Simulation summary

antifluorite Li₂S was studied in r2SCAN+rVV10, where its bulk modulus B0 equals 43 GPa. When it is measured, the bulk modulus is 52 GPa. rhombohedral BaAl₂Sb₂O₇ (R32, #155) was studied in DFT-HSE06, where its ion-clamped dielectric constant equals 3.12, its min. optical phonon freq. (Γ point) equals 47 cm-1 and its frequency of the highest optical mode at the Γ point (LO–TO splitting included) equals 1019 cm-1. Within DFT-r2SCAN, monoclinic CaBiSe₂Br (C2/m, #12) is found to have a formation enthalpy of -1.35 eV/atom. Within DFT-r2SCAN, rock-salt YC is found to have a D_calc of 5.09 g cm⁻³, an energy above the convex hull of competing phases of 379 meV atom⁻¹, an atomisation energy per atom of 5.95 eV/atom and a density of states at the Fermi level of 0.79 per eV per atom.